At the HSE06 level, bismuth replacing aluminum in AlN (neutral charge state) shows a shortest Bi–N distance around Bi (×3) of 2.19 Å, a k_stretch(Bi–N) for the 3 nearest N atoms of 11.3 eV/Å², a separation between bismuth and its 4th closest neighboring nitrogen atom of 2.48 Å and a Bi–N stretching force constant for the 4th nearest N atom of 2.7 eV/Å².